Computed values

Compound, Symmetry, System, Theory, Result
W, Im-3m, "substitutional P on the W site at the 1/2⟨111⟩ screw dislocation, b = 1/2⟨111⟩, ξ ∥ ⟨111⟩, defect repeated periodically every 8.2 Å along the line", DFT-PBEsol, distance from P to its nearest atom (at the core) 2.58 Å; Löwdin charge of P (at the core) -0.14 e; distance of its best site from the core's centre 1.6 Å; excess Voronoi volume of its best site in the clean core 3.4 %
Ir, Fm-3m, "P on Ir's site at the 1/2⟨110⟩ edge dislocation, Burgers vector 1/2⟨110⟩, line along ⟨112⟩, glide plane (111), one defect per 9.4 Å of line", DFT-PBEsol, distance from P to its nearest atom (in the bulk) 2.48 Å; Löwdin charge of P (in the bulk) -0.08 e
Ru, P63/mmc, "P on Ru's site at the basal ⟨a⟩ edge dislocation, Burgers vector 1/3⟨11-20⟩, line along ⟨1-100⟩, glide plane (0001), one defect per 9.3 Å of line", DFT-PBEsol, distance from P to its nearest atom (in the bulk) 2.62 Å; Löwdin charge of P (in the bulk) -0.13 e
Mo, Im-3m, "P on Mo's site at the 1/2⟨111⟩ screw dislocation, Burgers vector 1/2⟨111⟩, line along ⟨111⟩, one defect per 8.1 Å of line", DFT-PBEsol, distance from P to its nearest atom (at the core) 2.55 Å; Löwdin charge of P (at the core) -0.19 e; distance of its best site from the core's centre 1.7 Å; excess Voronoi volume of its best site in the clean core 3.3 %